[HSE] Sc-Co-In compound ScCoIn5 (P4/mmm), neutral vacancy on the indium sublattice (VIn) (11-fold site), 28-atom supercell, referenced to the pure elements (remark: doubtful: it includes the strain energy of another functional's geometry): formation energy = 1.0 eV
[MS-PBEl] lead cadmium sulfide PbCd3S4 (Pm), neutral vacancy on the lead sublattice (VPb), 32-atom supercell, referenced to the pure elements (remark: doubtful: it includes the strain energy of another functional's geometry): formation energy = 1.4 eV
[r2SCAN+D3(BJ)] CdGa2Se2Te2 (P1), neutral fluorine in an interstitial position (F_i), 35-atom supercell, referenced to the pure elements: formation energy = -1.7 eV
[r²SCAN] ordered In0.75Al0.25N (Pmn21), neutral vacancy on the nitrogen sublattice (VN) (site 1 of 4), 32-atom supercell, referenced to the pure elements: formation energy = 1.8 eV
[GGA-PBEsol] La-Rh-Co-Pt compound La6Rh2CoPt (R3), neutral hydrogen in an interstitial position (H_i), 30-atom supercell, referenced to the pure elements: formation energy = -0.7 eV
[PET-OMat-S (machine-learned potential)] Hf-Pt compound HfPt7 (C2/m), neutral vacancy on the hafnium sublattice (VHf), Pt-rich environment, 32 atoms per supercell: formation energy = 0.5 eV
[r²SCAN] W2MoVSe8 (Pmm2), neutral W vacancy (site 2 of 2), 24-atom cell, from the pure elements (remark: doubtful: it includes the strain energy of another functional's geometry): formation energy = 4.9 eV
[rSCAN] calcium titanate (CaTiO3) (R-3), neutral oxygen self-interstitial (O_i), 40-atom supercell, referenced to the pure elements (remark: doubtful: it includes the strain energy of another functional's geometry): formation energy = 1.1 eV
[r²SCAN] In4N2PAs (P-42m), neutral P vacancy, 32-atom cell, from the pure elements: formation energy = 0.7 eV
[DFT-LDA] Hg3Zn2Se5 (Cm), neutral Zn vacancy (site 2 of 2), 30-atom cell, from the pure elements (remark: doubtful: it includes the strain energy of another functional's geometry): formation energy = 2.9 eV
[r²SCAN] lanthanum palladium gold antimonide La2Pd4AuSb3 (P-4m2), neutral gold self-interstitial (Au_i), 30-atom supercell, referenced to the pure elements (remark: doubtful: it includes the strain energy of another functional's geometry): formation energy = 1.6 eV
[r²SCAN] CoTeI, neutral tellurium-on-iodine antisite defect (TeI) in a sheet, 36-atom supercell, referenced to the pure elements: formation energy = 0.7 eV
[MACE-MPA-0 (machine-learned potential)] CdZnSe2 (Pmn21), neutral Se vacancy (next to 3 Cd and 1 Zn), 32-atom cell, from the pure elements: formation energy = 2.4 eV
[MACE-MPA-0+D3(BJ) (machine-learned potential)] Mo4S4Se3Te (Cm), neutral tellurium self-interstitial (Te_i), 24-atom supercell, referenced to the pure elements: formation energy = 2.8 eV
[r2SCAN+SOC] In2Ga3BAs6 (Pmm2), neutral vacancy on the arsenic sublattice (VAs) (site 2 of 6), 24-atom supercell, referenced to the pure elements (remark: doubtful: it includes the strain energy of another functional's geometry): formation energy = 2.5 eV
[GGA-PBEsol] Nb-W-Ru-Co compound NbWRuCo5 (Pmm2), neutral vacancy on the niobium sublattice (VNb), 32-atom supercell, referenced to the pure elements: formation energy = 4.2 eV
[vdW-DF3-opt1] Ba-Sr-In-Sn compound Ba2Sr3In5Sn (P-6m2), neutral indium-on-strontium antisite defect (InSr) (5-fold site), 33-atom supercell, referenced to the pure elements (remark: doubtful: it includes the strain energy of another functional's geometry): formation energy = 1.3 eV
[DFT-LDA] Cu2ZnSnSe2Te2 (Fmm2), neutral zinc-on-copper antisite defect (ZnCu), 32-atom supercell, referenced to the pure elements (remark: doubtful: it includes the strain energy of another functional's geometry): formation energy = -0.5 eV
[r²SCAN] Cd4Al6O12Te (I-43m), neutral Al-on-Cd antisite, 46-atom cell, from the pure elements: formation energy = -1.0 eV
[GGA-PBEsol] tin silicide SnSi2 (Pm), neutral vacancy on the tin sublattice (VSn) (site 1 of 4), Sn-rich environment, 24 atoms per supercell: formation energy = 1.8 eV
[HSE] barium scandium oxide Ba2Sc2O5 (Ima2), neutral vacancy on the oxygen sublattice (VO) (6-fold site), 36-atom supercell, referenced to the pure elements (remark: doubtful: it includes the strain energy of another functional's geometry): formation energy = 6.6 eV
[PET-OMat-S (machine-learned potential)] Ga3Al3N4As2 (P3m1), neutral As vacancy (next to 3 Al and 1 Ga), 36-atom cell, from the pure elements: formation energy = -0.8 eV
[MACE-MPA-0 (machine-learned potential)] lanthanum manganese aluminum carbide LaMn2Al2C (P4/mmm), neutral vacancy on the manganese sublattice (VMn), 24-atom supercell, referenced to the pure elements: formation energy = 2.5 eV
[PET-OMat-S (machine-learned potential)] Ta-Nb-W compound Ta4Nb3W (P4/mmm), neutral vacancy on the tungsten sublattice (VW), 32-atom supercell, referenced to the pure elements: formation energy = 2.9 eV
[GGA-PBEsol] Mg-Y-Ni compound MgY2Ni (P4/mmm), neutral magnesium-on-nickel antisite defect (MgNi), 32-atom supercell, referenced to the pure elements: formation energy = 0.9 eV
[vdW-DF2] Ga8N7P (Cm), neutral vacancy on the nitrogen sublattice (VN) (site 5 of 5), 32-atom supercell, referenced to the pure elements (remark: doubtful: it includes the strain energy of another functional's geometry): formation energy = 2.7 eV
[HSE] Cu-Zn compound Cu3Zn (C2/m), neutral vacancy on the copper sublattice (VCu) (site 2 of 3), Zn-rich environment, 32 atoms per supercell (remark: doubtful: it includes the strain energy of another functional's geometry): formation energy = 0.7 eV
[AM05] Zn3Al2S5Se (R3), neutral selenium-on-sulfur antisite defect (SeS) (site 1 of 3), 33-atom supercell, referenced to the pure elements (remark: doubtful: it includes the strain energy of another functional's geometry): formation energy = 0.4 eV
[HSE] Mg-Y-Pt compound Mg4YPt2 (P42/mnm), neutral boron in an interstitial position (B_i), 28-atom supercell, referenced to the pure elements (remark: doubtful: it includes the strain energy of another functional's geometry): formation energy = 1.1 eV
[DFT-LDA] α-niobium dioxide (I41/a), neutral vacancy on the oxygen sublattice (VO) (site 3 of 4), O-rich environment, 48 atoms per supercell (remark: doubtful: it includes the strain energy of another functional's geometry): formation energy = 6.9 eV
[rev-vdW-DF2] Ca-Mg-Al compound Ca3Mg2Al (P2/m), neutral vacancy on the magnesium sublattice (VMg) (next to 8 Ca and 6 Mg), 48-atom supercell, referenced to the pure elements (remark: doubtful: it includes the strain energy of another functional's geometry): formation energy = 0.9 eV
[HSE] Ca2Pt4Zn3Ga (P-4m2), neutral Ca interstitial, 30-atom cell, from the pure elements (remark: doubtful: it includes the strain energy of another functional's geometry): formation energy = 2.3 eV